Computed values

| formula | symmetry | case | theory | work function Φ [eV] |
|---|---|---|---|---|
| YAl2Ge2 | No. 164 | (10-13) facet | r²SCAN | 4.1 |
| Sb3TeSe2 | No. 164 | (0001) facet | r2SCAN+rVV10 | 4.5 |